Computed values

Formula & Space group & Method & V/N [Å³ per atom] \\
\hline
triclinic FeHgSn2 intermetallic & P1, no. 1 & r²SCAN & 27.4 \\
hexagonal Ta2O2N & P63/m, no. 176 & r²SCAN & 11.7 \\
orthorhombic tantalum molybdenum selenide TaMoSe4 & Pmmn, no. 59 & r²SCAN+rVV10 & 21.5 \\
trigonal scandium titanium tin oxide Sc2TiSnO6 & P-3, no. 147 & r²SCAN+rVV10 & 13.7 \\
rhombohedral lithium iron sulfide LiFeS2 & R3m, no. 160 & r²SCAN & 19.8 \\
tetragonal barium silver manganese oxide BaAg2MnO6 & P4/nmm, no. 129 & r²SCAN & 14.2 \\
famatinite-type InGa3N4 & - & r²SCAN & 12.3 \\
orthorhombic strontium copper iron oxide Sr2Cu3FeO5 & Cmcm, no. 63 & r²SCAN+U & 15.5 \\
rhombohedral indium gallium selenide InGaSe & R-3m, no. 166 & r²SCAN+rVV10 & 25.9 \\
monoclinic zinc titanium oxide Zn4TiO5 & P21/c, no. 14 & r²SCAN+U & 12.0 \\
monoclinic SrTeF6 & P21/c, no. 14 & r²SCAN & 14.6 \\
CuGaMoO5 & C2/m & r²SCAN & 13.9 \\